DFT results

Task: estimate the r²SCAN result for the (201) surface of SrIr2GaSi (P4/nmm).
Answer: WF 3.30 eV

Task: estimate the r²SCAN result for a (10-1) slab of monoclinic As3Ge2Hg2P (C2, No. 5).
Answer: surface formation energy 0.56 J m⁻²

Task: estimate the r2SCAN+U result for orthorhombic thallium chromium oxide TlCrO3 (Pnma, No. 62).
Answer: ΔEf -1.61 eV/atom

Task: estimate the r²SCAN result for ZrAgZn (P63/mmc).
Answer: ρ_calc 8.30 g/cm^3, energy above the convex hull of competing phases 40 meV atom⁻¹, cohesive energy 3.52 eV/atom and density of states at the Fermi level 0.46 per eV per atom

Task: estimate the derived from the RPA on formation and cohesion (on r2SCAN's orbitals) result for tetragonal zirconium niobium hydride ZrNbH4 (P4/mmm, No. 123).
Answer: RPA-calculated energy of formation per atom of hydrogen -0.559 eV

Q: What does r²SCAN give for a (111) slab of cubic cesium lithium thallium fluoride Cs2LiTlF6 (Fm-3m, No. 225)?
A: The surface formation energy is 0.24 J m⁻².

Task: estimate the r²SCAN result for tetragonal intermetallic NbRh4In3 (I4/mmm, No. 139).
Answer: total magnetic moment per atom 0.00 μB/atom

Task: estimate the r²SCAN result for a (11-21) slab of hexagonal niobium chromium germanide NbCrGe (P-62m, No. 189).
Answer: surface formation energy 1.85 J m⁻²

Task: estimate the the RPA on formation and cohesion (on r2SCAN's orbitals) result for monoclinic OS2Y2 (C2/m, No. 12).
Answer: E_f (RPA) -2.88 eV/atom and cohesive energy in the random-phase approximation 6.17 eV/atom

Q: What does r²SCAN give for orthorhombic iron gallium germanide FeGaGe (Fddd, No. 70)?
A: The total magnetic moment per atom is 0.65 μB/atom.

Q: What does r²SCAN give for hexagonal AsLiO4Sr (P6_1, No. 169)?
A: The incompressibility is 67 GPa.

Q: What does the RPA on the volume (on r2SCAN's orbitals) give for AgInTeSe (I212121)?
A: The equilibrium volume V0 within the random phase approximation (RPA) is 30.50 Å^3/atom.